Simulation summary

[N12-SX] MgVO3 in Cmcm: maximum spin magnetic moment on a single atom = 0.965 μ_B
[r²SCAN+SOC] Pt2CuAl in P4/mmm, indium-on-platinum substitution (In_{Pt}), 1 out of 16: DOS near E_F (about ±0.4 eV) = 0.241 states/eV per atom
[mBEEF] MgRh2Pt in P4/mmm: DOS near E_F (about ±0.4 eV) = 0.737 states/eV per atom
[DFT-LDA] (110)-oriented Nb2CrMn surface in Fm-3m, t_film = 10.8 Å: calculated band gap = 0.00 eV
[HSE06 hybrid DFT] GeBiSbTe4 in P2, neutral antimony antisite on the germanium site (Sb_{Ge}) (6-fold site), 28-atom supercell: calculated gap between the highest occupied and lowest unoccupied levels = 0.000 eV
[DFT (PBEsol)] (110)-oriented Rb2VF2Cl4 surface in C2/m, t_film = 22.4 Å: electron affinity χ = 5.09 eV
[HSE12s] (110)-oriented Y5SnS4 surface in I4/m, t_film = 12.5 Å (remark: doubtful: it includes the strain energy of another functional's geometry): surface formation energy = 0.90 J/m²
[r²SCAN+SOC] Sr4GaBi in C2/c, germanium-on-bismuth substitution (Ge_{Bi}), 1 out of 4 (remark: doubtful: it includes the strain energy of another functional's geometry): ΔE_sub = 1.02 eV
[DFT (PBEsol)] MgLa2GeO6 in R-3, cadmium-on-lanthanum substitution (Cd_{La}), 1 out of 6 (remark: doubtful: the moment doesn't fit the electron count, so bands are partly filled on this k-mesh): M_tot per cell = 0.615 μ_B, maximum spin magnetic moment on a single atom = 0.050 μ_B
[SevenNet-l3i5 (machine-learned potential)] V2CGe in R3m: formation energy from the elements = -0.49 eV atom⁻¹
[DFT (PBEsol)] La4BiAsSe2 in P2/m, lead-on-bismuth substitution (Pb_{Bi}), 25% Pb doping: DOS near E_F (about ±0.4 eV) = 0.434 states/eV per atom
[vdW-DF-C09] (110)-oriented Zr2Ta2Rh surface in I4/mmm, t_film = 9.4 Å: WF = 3.77 eV
[r2SCAN meta-GGA] YbPd2Si, (010)-oriented film, t ≈ 10 Å, outermost Pd atoms replaced with Pt (remark: doubtful: the average over energy may be far from the value at the Fermi level itself, and can even change the other way): DOS near E_F (about ±0.2 eV) = 2.600 states/eV per atom
[PBEsol+SOC] Fe2Ru3Co4Ni in Pm: magnetization M = 0.99 μ_B/atom
[r2SCAN meta-GGA] V3Mn2Al2 in R-3m, neutral manganese antisite on the aluminum site (Mn_{Al}), 28-atom supercell (remark: doubtful: the cells may be in different spin or electronic states, so their differences needn't come from the stated change): spin polarization around the Fermi energy = 15.28 %, M_tot per cell = 14.97 μ_B
[rVV10] ordered Hf0.5Zr0.5S1.5Se0.5 in C2/m, freestanding sheet, 2-layer: electron affinity χ = 5.36 eV